Computed values

When manganese-site ruthenium in a sheet of Mn2NiO8 (1-in-6 replacement) is calculated with PBEsol (remark: doubtful), the substitutional energy is 2.08 eV.
We ran r²SCAN on Zr3Ta2AlC2 in P3m1, no. 156 and found that its a-axis length is 3.194 Å and its cell parameter along the c axis is 15.03 Å.